monoclinic BiInTeS₂ (P2₁/m) by r2SCAN+rVV10 -> ionization potential (IP) of the isolated layer 5.47 eV, depth of the monolayer conduction band minimum below the vacuum level 4.21 eV, overall nucleus-to-nucleus thickness of the 2D sheet 6.42 Å, interlayer distance in the bulk crystal 6.70 Å, d_min (interlayer, atom to atom) 3.29 Å